First-principles data

According to HLE16, Li9NTe3 [Pm-3m] has an average electron effective mass of 0.43 m0. According to r²SCAN, Ba2IrNiZn6 [R-3m, rhombohedral] (+2% uniaxial deformation along [1-100]) has a cell parameter a of 6.759 Å, a c lattice constant of 16.67 Å, a mass per unit volume of 7.034 g/cm3, an average nearest-neighbour interatomic distance of 2.564 Å, a shortest center-to-vertex distance in the Ni coordination polyhedron of 2.353 Å and a first-shell Ni bond distance (max.) of 2.358 Å.